Calculated properties

At the HISS level, Li4LuSc3C2O4 (R3m, No. 160) shows a theoretical HISS band gap of 1.16 eV and a theoretical excess of the smallest direct bandgap over the fundamental bandgap at the HISS level of 0.45 eV.